Computed values

| Formula | Symmetry | Case | Theory | Mean distance to the nearest neighbour [Å] | Distance between the film's outermost nuclei [Å] | Shortest distance between two atoms [Å] |
|---|---|---|---|---|---|---|
| hexagonal hafnium nitride(10-10) surface | No. 194 | 5.4 Å film | DFT-PBEsol | 2.164 | 3.994 | 2.145 |